DFT results

[r2SCAN meta-GGA] CoMg2Si2 in C2/m: elastic constant C44 = 38.3 GPa, elastic constant C55 = 70.4 GPa, elastic constant C66 = 53.8 GPa, elastic constant C15 = 3.2 GPa, elastic constant C25 = 10.3 GPa, elastic constant C35 = -1.3 GPa
[r2SCAN+U+rVV10] Fe(H2PO4)2·2H2O in P2_1/c: 3d-projected electron count per Fe site in the occupied bands = 6.2, occupied Fe 3d band center relative to the valence band maximum = -3.12 eV, 1s-projected electron count per H site in the occupied bands = 0.4, occupied H 1s band center relative to the valence band maximum = -9.13 eV, 3p-projected electron count per P site in the occupied bands = 1.1, occupied P 3p band center relative to the valence band maximum = -7.38 eV